Calculated properties

formula	symmetry	method	volume [Å³ per atom]
1T-NbS2	P-3m1	rVV10	19.9
orthorhombic Sn3SeS	Cmcm, No. 63	HSE06 hybrid DFT	26.4
rhombohedral Ti2GaN	R-3m, No. 166	AM05	12.7
orthorhombic BaCdCu2Zn	F222, No. 22	r2SCAN meta-GGA	21.7